Simulation summary

## ZrO2 (Pca2₁) doped with Ce at 6.25% of the cation sublattice, clamped to the polar phase's (111) plane at +1% biaxial strain, in its own lowest orientation, one quasi-random Zr30Ce2O64 cell
r2SCAN+rVV10 results
average QTAIM atomic charge of Ce: 2.41 e
average QTAIM atomic charge of Zr: 2.69 e
average QTAIM atomic charge of O: -1.34 e

## Ce-doped tetragonal HfO2 (P42/nmc) with 12.5% of the cation sites substituted, clamped to the polar phase's (001) plane at 0% biaxial strain, in its own lowest orientation, one quasi-random Hf28Ce4O64 cell
r2SCAN+rVV10 results
remark: the tetragonal cell is distorted, and is tetragonal only on average
average QTAIM atomic charge of Ce: 2.42 e